Calculated properties

Within HSE06 on r²SCAN geometries, an In atom (neighbours O at 2.15, 2.16, 2.19, 2.19, 2.26 and 2.35 Å; nearest metal In at 3.30 Å; 4.85 Å from the defect) at an O vacancy (charge +1; the missing O was bonded to 1 In, 1 Ga and 2 Zn; nearest metals In at 1.7 Å, Ga at 2.0 Å, Zn at 2.3 Å, Zn at 2.6 Å and Ga at 3.5 Å) in melt-quenched amorphous InGaZnO$_{4}$ (quench rate 3 K/ps) (remark: a learned potential made the glass; this form is never the stable one in HSE06) is found to have a spin-up minus spin-down s-electron count in the atomic PAW sphere of 0.002 electrons, a p-orbital spin population in the atom's PAW sphere of 0.000 electrons and a d-orbital spin population in the atom's PAW sphere of 0.000 electrons.